When Mo substituting for Fe in C15 HfFe2 in Fd-3m (1 in 16) is calculated with PBE, the substitution energy is 0.75 eV.
When a Sn dopant on an Al site (Sn_Al) in Ga3AlAs4 in Pm-3m (sublattice concentration 1/4) is calculated with SevenNet-l3i5 (machine-learned potential), the substitution energy is 0.47 eV.
When a Sb dopant on a Sn site (Sb_Sn) (site 2 of 2) in Sn3GeO8 in Immm (sublattice concentration 1/6) is calculated with MACE-MPA-0 (machine-learned potential), the substitution energy is 0.98 eV.
When a Cd dopant on an In site (Cd_In) in AlInO3 in R32 (sublattice concentration 1/8) is calculated with PET-OMat-S (machine-learned potential), the substitution energy is 2.13 eV.
When Ge substituting for Ga (6-fold site) in Ga3Te4 in I41/amd (1 in 12) is calculated with PET-MAD-S 1.6 (machine-learned potential), the substitution energy is 0.59 eV.
We ran PET-OMat-S (machine-learned potential) on Zn substituting for Al (next to 2 As and 2 P) in Al3P2As in Imm2 (1 in 15) and found that its substitution energy is 1.10 eV.
We ran MACE-MPA-0 (machine-learned potential) on Se substituting for As in wurtzite BAs in P63mc (under -2% of biaxial strain in the (0001) plane, 1 in 18) and found that its substitution energy is 0.49 eV.
We ran PBE on a Pb dopant on a Li site (Pb_Li) (6-fold site) in alpha-Li3N (sublattice concentration 1/24) (remark: doubtful: it includes the strain energy of another functional's geometry) and found that its substitution energy is 2.34 eV.
We ran revPBE on a N dopant on an O site (N_O) (site 2 of 4) in PdAg2P2O7 in C2/c (sublattice concentration 1/14) (remark: doubtful: it includes the strain energy of another functional's geometry) and found that its substitution energy is 3.58 eV.
When Al substituting for Ge in WGe2 in I4/mmm (1 in 18) is calculated with optB88-vdW (remark: doubtful: it includes the strain energy of another functional's geometry), the substitution energy is -0.88 eV.
When substitutional In (In_Ge) in Ge (sublattice concentration 1/32) is calculated with PBEsol, the substitution energy is 0.63 eV.
When a Sn dopant on an Al site (Sn_Al) (site 2 of 2) in Al2GaInO6 in R3 (sublattice concentration 1/8) is calculated with SevenNet-0 (machine-learned potential), the substitution energy is 4.64 eV.
We ran PBE on Mn substituting for Co in Ta4Co2N in Fd-3m (1 in 8) and found that its substitution energy is 0.30 eV.
We ran WC on a S dopant on an As site (S_As) (next to 3 Al and 1 Ga) in Al4GaAs5 in Cm (sublattice concentration 1/15) (remark: doubtful: it includes the strain energy of another functional's geometry) and found that its substitution energy is 0.19 eV.
We ran LDA on a Sn dopant on a Si site (Sn_Si) in C54 TiSi2 (1-in-24 doping, with +2.4% equibiaxial strain parallel to (001)) (remark: doubtful: it includes the strain energy of another functional's geometry) and found that its substitution energy is 0.88 eV.
When a Sn dopant on a P site (Sn_P) (next to 3 Al and 1 Ga) in AlGaP2 in P3m1 (sublattice concentration 1/18) is calculated with LDA (remark: doubtful: it includes the strain energy of another functional's geometry), the substitution energy is 2.76 eV.
We ran PET-OMat-S (machine-learned potential) on a Mn dopant on a Cr site (Mn_Cr) in MnP-type CrP in Pnma (sublattice concentration 1/16) and found that its substitution energy is -0.09 eV.
We ran PBEsol on a Cd dopant on a Na site (Cd_Na) in thenardite (Na2SO4) (sublattice concentration 1/8) and found that its substitution energy is 3.84 eV.
When a Ta dopant on a Zr site (Ta_Zr) in ZrHf2C3 in P-3m1 (sublattice concentration 1/4) is calculated with PBE, the substitution energy is 0.16 eV.
When a Ta dopant on a Ru site (Ta_Ru) in marcasite-type RuTe2 in Pnnm (sublattice concentration 1/8) is calculated with PBE, the substitution energy is 1.43 eV.
When a N dopant on an O site (N_O) in ZnMgO2 in R-3m (biaxial ε∥ = +2.4% in (0001) ({111} in cubic indices), 1/14 substitution) is calculated with WC, the substitution energy is 4.89 eV.
When F substituting for O in hexagonal LiO in P63/mmc (1 in 16) is calculated with PBE, the substitution energy is -1.87 eV.
We ran PBE on a Si dopant on a Ge site (Si_Ge) in Al2LaGe2 in P-3m1 (sublattice concentration 1/12) and found that its substitution energy is 0.13 eV.
We ran PBE on Sb substituting for Mo in TaMoO4 in P-6m2 (1 in 4) (remark: doubtful: it includes the strain energy of another functional's geometry) and found that its substitution energy is 5.57 eV.